HSE06 with spin-orbit coupling where it matters, at 300 K predicts that BaLaCuTe₃ (space group Pnma, no. 62) has a valence-band DOS effective mass m_d* from HSE06 of 0.67 m0 and a HSE06 electron DOS mass of 0.52 m0.